Calculations on Zn5S4Se (R3m) with PET-OMat-S (machine-learned potential) yield an elastic stiffness c44 of 27.83 GPa.